Simulation summary

compound & symmetry & theory & remark & bulk elastic modulus [GPa] \\
\hline
LaPd2Au4 & I4/mmm & PBEsol & - & 144 \\
rhombohedral Mg2CdTeO6 & R3 & SevenNet-l3i5+D3(BJ) (machine-learned potential) & - & 132 \\
rhombohedral MgLaPtAu & R3m & PBEsol & - & 86 \\
tetragonal Sc3Ru2Tl & P4/mmm & PET-OMAD-S (machine-learned potential) & - & 103 \\
tetragonal Ti2Co3Al & P4/mmm & PET-OMat-S (machine-learned potential) & - & 160 \\
tetragonal VFePt2 & P4/mmm & PBEsol & doubtful & 235 \\
Ti4WC4 & I4/m & PBEsol & - & 242 \\
trigonal Cd3HgSe2Te2 & P3m1 & PET-OMat-S (machine-learned potential) & - & 38 \\
Cr2Ni3AuPd2 & Fmmm & PBEsol & - & 196 \\
cubic Hf3TaN & Pm-3m & PBEsol & - & 181 \\
orthorhombic Ru2CoAl3 & Cmmm & HISS & - & 224 \\
rhombohedral NaSc2BiO6 & R3 & revPBE0+SOC & - & 122 \\
cubic Ge5Sb3 & Pm-3m & MACE-MPA-0 (machine-learned potential) & - & 57 \\
tetragonal K3O4F & I4/mmm & HSE06 & - & 26 \\
hexagonal Cu6ZnAl & P-6m2 & PET-OMAD-S (machine-learned potential) & - & 138 \\
orthorhombic Y2NiSi & Amm2 & MACE-MPA-0 (machine-learned potential) & - & 72 \\
Ca2WSeO8 & I-4 & PBEsol & - & 86 \\
cubic SrGeCl6 & Fm-3m & HISS & - & 25 \\
orthorhombic LaYPt2 & Amm2 & HSE06 & - & 96 \\
tetragonal MgCu2SiSe4 & I-42m & HISS & - & 65 \\
CsBaSb & P4/nmm & PBEsol & - & 16 \\
orthorhombic Cd2Hg2ZnSe5 & Imm2 & PBEsol & - & 54 \\
Fe2As2O7 & C2/m & PET-OMat-S (machine-learned potential) & doubtful: it relaxed to a cell whose proportions differ from the given one's by over 8% & 105 \\
orthorhombic In4GaP3As2 & Imm2 & PBEsol & - & 64 \\